First-principles data

Q: What does optPBE-vdW give for V5Pd (Cmmm, orthorhombic)?
A: The density of electronic states g(E) within roughly 0.4 eV on either side of the Fermi level is 1.111 states/eV per atom.